DFT results

formula & system & method & remark & result \\
\hline
bare (0001) face of ruthenium & reaction thiophene → C4H3S* + H* (by C-H scission), lateral cell area: 1.01 nm² & r2SCAN+rVV10 & - & Bader charge of the reacting Ru atom at the transition state 0.09 e; Bader charge of the reacting C atom at the transition state -0.22 e; Bader charge of the reacting H atom at the transition state -0.04 e \\
disordered RuO2 layer on Ru(0001), with 3.8 OH per nm² (a model of ruthenium's native oxide) & reaction HfCl4 → HfCl3* + Cl* at a full inhibitor layer of acetylacetone (enol) (bound by Hacac + OH* → C5H7O2* + H2O; 2.5 per nm²), 1.57 nm² cell & r2SCAN+rVV10 & one patch of a glass that a learned potential made & Bader charge of the reacting Ru atom at the transition state 1.31 e; Bader charge of the reacting O atom at the transition state -1.12 e; Bader charge of the reacting Hf atom at the transition state 2.57 e; Bader charge of the reacting Cl atom at the transition state -0.49 e \\